{"formula": "TlCdInBr6", "sg": "P312", "case": "(11-20) surface, 14.0 Å film", "xc": "SG4", "computed energy band gap [eV]": 2.78}